interstitial H near the interface of fully strained Si0.5Ge0.5 on Si(001), 6.8 Å into the Si from interface 1, bonded to 2 Si at charge +1, bonded to 1 Si at charge -1 | r2SCAN (remark: one site in one model; shallow levels aren't counted) | equilibrium trap charge state with the Fermi level at Ev of Si0.5Ge0.5: 1 e | thermodynamically stable charge state at EF = E_CBM in Si0.5Ge0.5: -1 e
a Ge dangling bond (backed by two Si and one Ge) near the interface of SiO2 on relaxed Si0.5Ge0.5(001), 1.4 Å into the Si0.5Ge0.5 from interface 1 | HSE06 (remark: one site in one model; shallow levels aren't counted) | equilibrium trap charge state with the Fermi level at Ev of Si0.5Ge0.5: 1 e | thermodynamically stable charge state at EF = E_CBM in Si0.5Ge0.5: -1 e